Simulation summary

low-density amorphous InGaZnO4 (5.24 g/cm³), O atom (bonded to 2 In, 1 Ga and 1 Zn; 2.73 Å from the defect) at an O vacancy holding one H (charge -1; as H on metal; the missing O was bonded to 1 In, 2 Ga and 1 Zn; nearest metals Zn at 1.6 Å, In at 2.0 Å, Ga at 2.3 Å, In at 3.2 Å and Ga at 3.4 Å) / LAK on r²SCAN geometries (remark: such values missed their lab check; a learned potential made the glass; it may ionize in a larger cell; metals trap two of the electrons, and in HSE06 such forms are almost never as stable as charge +1) / ¹⁷O quadrupole coupling C_Q (eQV_zz/h): 2.56 MHz